[r²SCAN+rVV10 shifted to the HSE06 gap] Al₂Ba₃Te₆ [C2/c, No. 15]: theoretical E_onset − Eg = 0.41 eV, lowest photon energy with direct absorption coefficient α_dir ≥ 10 μm⁻¹ = 3.25 eV, linear absorption coefficient (direct transitions, 589 nm) = 0.00 per μm, maximum theoretical PV efficiency for a 0.5-micrometer-thick absorber (direct absorption only) = 5.4 %
[r2SCAN] AlAgSc₂ [P4/mmm, No. 123]: elastic tensor component C11 = 115 GPa, elastic tensor component C12 = 57.4 GPa, elastic tensor component C13 = 77.3 GPa, elastic tensor component C33 = 109 GPa, elastic tensor component C44 = 68.9 GPa, elastic tensor component C66 = 61.6 GPa